First-principles data

r2SCAN+rVV10 predicts that KCeAuS3 (space group Cmcm) has a nearest neighbours (Au–S) of 2.41 Å, a nearest neighbours (Ce–S) of 2.75 Å and a nearest neighbours (K–S) of 3.18 Å.
r2SCAN+U+rVV10 predicts that Rb2CuCl3F (space group Amm2) has a mean Bader charge (Rb) of 0.87 e, a mean Bader charge (Cu) of 1.02 e, a mean Bader charge (Cl) of -0.66 e and a mean Bader charge (F) of -0.79 e.